Computed values

| Compound | Space group | Case | Theory | Remark | Result |
|---|---|---|---|---|---|
| RbLuSe2 | R-3m | - | mBJ | - | theoretical minimum direct band gap 3.936 eV |
| Co2Ti2NiCuAl6 | Pmm2 | - | DFT-PBEsol | - | ρ 5.187 g/cm³; average nearest-neighbor distance 2.573 Å; lattice parameter a 3.608 Å; cell length b 3.837 Å; c-axis lattice parameter 11.51 Å; ⟨d⟩ from the Ti site to its 14 NNs 2.817 Å |
| ordered AlAs0.5Sb0.5 | Pmm2 | - | SevenNet-0+D3(BJ) (machine-learned potential) | - | V/N 25.6 Å3/atom |
| KBiHf2O6 | Amm2 | - | DFT-r2SCAN | - | theoretical E_gap 4.08 eV |
| ordered Zr0.25Ti0.75O2 | I-42m | - | PET-OMat-S (machine-learned potential) | - | V/N 10.6 Å3/atom |
| CoGe | Pm-3m | - | WC | - | E_form -0.09 eV/atom |
| HgMg3S2Se2 | Cmm2 | - | r²SCAN+D3(BJ) | - | theoretical E_gap 1.99 eV |
| MnSiO3 | R-3 | on the lattice of MnGeO3 | DFT-HSE06 | - | magnetic moment per atom 0.00 μB/atom |
| Ge2SiC | P-6m2 | - | rev-vdW-DF2 | - | E_form 1.29 eV/atom |
| MoWTe4 | P-6m2 | - | TPSS | doubtful | hole effective mass (harmonic mean over directions) 1.399 m_0 |
| Cr3CoS4Br4 | - | 2D sheet, uniaxially strained by +2.4% along a shortest lattice vector, transverse dimensions unchanged | DFT-PBEsol | - | average nearest-neighbor distance 2.346 Å; vertical height h between the lowest and highest atoms 5.525 Å; min. Br–1NN distance 2.402 Å; longest Br bond length in the first coordination shell 2.488 Å |
| ordered MgSe0.25Te0.75 | Cm | (001) biaxial strain, ε = +1.5% | B3LYP | - | theoretical E_gap 3.17 eV |
| ordered Mn3Al0.5Ga0.5C | Fm-3m | collinear AFM, moments changing sign from one (111) plane to the next | optB88-vdW | - | electronic density of states near the Fermi level (within about 0.2 eV) 0.839 states/eV per atom; maximum local spin moment 1.591 μB |
| Rb3AuO2 | R-3c | - | DFT-PBE | - | V/N 26.3 Å3/atom |
| VHfTaSe6 | P3m1 | -1.5% biaxial strain in the (0001) plane | PBE+D3(BJ) | - | V/N 20.9 Å3/atom |
| ordered Ta0.5Nb1.5CN | C2/m | +4.5% biaxial strain in (100), no Poisson relaxation | AM05 | - | theoretical E_gap 0.00 eV |